Calculated properties

Calculations on trigonal Ni8Zn3Zr (space group No. 156) with DFT (r2SCAN) yield a worst-axis ρ0λ of 16.2 ×10⁻¹⁶ Ω m² and a current spin polarisation P of 23 %.

With DFT (r2SCAN), we obtain for monoclinic AuGa2Zn (space group No. 11) a single-crystal elastic constant C44 of 23.1 GPa, a single-crystal elastic constant C55 of 7.9 GPa, a single-crystal elastic constant C66 of 51.4 GPa, a single-crystal elastic constant C15 of -1.1 GPa, a single-crystal elastic constant C25 of -0.3 GPa and a single-crystal elastic constant C35 of 13.1 GPa.